Calculated properties

Calculations on C2H2/Si(100)-p(2×2), clean surface with buckled dimers (intact molecule, surface coverage 0.85 nm^-2) with rev-vdW-DF2//r²SCAN+rVV10 (remark: the same calculation in r2SCAN+rVV10 missed its lab check) yield an electronic adsorption energy ΔE_ads, exothermic negative of -2.77 eV.

With ωB97M-V//r²SCAN+rVV10, we obtain for HF adsorbed on fluorinated anatase TiO2(001), with 4.7 terminal F per nm² (intact molecule, surface coverage 0.78 nm^-2) (remark: not checked against measurements; the real surface's reconstruction is left out) an electronic adsorption energy ΔE_ads, exothermic negative of -0.54 eV.

Calculations on 2,2,6,6-tetramethyl-3,5-heptanedione (enol) adsorbed on bare TiN(100) (coverage 0.56 per nm², intact) with r²SCAN+rVV10 (remark: this method missed its lab check) yield an electronic adsorption energy ΔE_ads, exothermic negative of -2.37 eV.

With r²SCAN+rVV10, we obtain for CF3COOH adsorbed on bare α-Al2O3(0001) (coverage 0.73 per nm², intact) (remark: not checked against measurements; at best metastable, as a reacted form is lower in r2SCAN+rVV10; a bond of the surface opens) an electronic adsorption energy ΔE_ads, exothermic negative of -1.46 eV.

Calculations on EtSH adsorbed on amorphous SiO2 with 4.1 Si-CH3 per nm² (intact molecule, surface coverage 0.69 nm^-2) with rev-vdW-DF2//r²SCAN+rVV10 (remark: not checked against measurements; one small patch, and a learned potential made the glass) yield an electronic adsorption energy ΔE_ads, exothermic negative of -0.51 eV.

Calculations on atomic S adsorbed on bare cubic TaN(100), distorted (adsorbate loading of 0.65 per nm²) with RPBE (remark: the same calculation in r2SCAN+rVV10 missed its lab check; the thin slab distorts; the surface is metastable, as it has a lower form) yield an electronic adsorption energy ΔE_ads, exothermic negative of -4.56 eV.

With ωB97M-V//r²SCAN+rVV10, we obtain for HNEt2 adsorbed on fluorinated monoclinic HfO2(-111), with 18.3 F per nm² (coverage 0.76 per nm², intact) (remark: not checked against measurements; the surface is metastable, as it has a lower form; a bond of the surface opens) an electronic adsorption energy ΔE_ads, exothermic negative of -1.43 eV.

Calculations on atomic F adsorbed on GaAs(100)-(2×2), ending in As-S pairs (coverage 0.78 per nm²) with rev-vdW-DF2//r²SCAN+rVV10 (remark: not checked against measurements; a bond of the surface opens) yield an electronic adsorption energy ΔE_ads, exothermic negative of -3.35 eV and an adsorption energy E_ads, with ½ E(F2) as the adsorbate reference of -2.17 eV.